At the r²SCAN level, MgYPd₄SnPb in C2/m, no. 12 shows a N(E) within ~0.4 eV of EF of 0.403 states/eV per atom.
According to r2SCAN+rVV10, ordered Sb₀.₇₅As₀.₂₅Bi₃ in R3m, no. 160 (remark: doubtful) has a N(E) within ~0.4 eV of EF of 0.167 states/eV per atom.